Crystal & System & Method & Remark & Formation energy (against Ti(N(CH3)2)3Cp(g)) [eV] \\
\hline
Ti(N(CH3)2)3Cp adsorbed on Si-terminated C54-TiSi2(111) precovered with 4.4 I per nm² & slab cell with a surface area of 1.82 nm² & rev-vdW-DF2 & this method missed its lab check on clean surfaces & -0.58 \\